Computed values

formula & symmetry & system & method & result & experiment \\
\hline
LaB$_{6}$ & No. 221 & -2.4% biaxial strain in the (001) plane, other dimensions held & DFT-PBEsol & ρ(300 K) 5.6 μΩ·cm & unstrained LaB6 (simple cubic, CsCl-type, Pm-3m): resistivity 15 μΩ cm (293 K) \\
GaBAs$_{2}$ & No. 115 & +1.2% biaxial strain in the (001) plane & DFT-PBEsol & calculated E$_{gap}$ 0.49 eV & - \\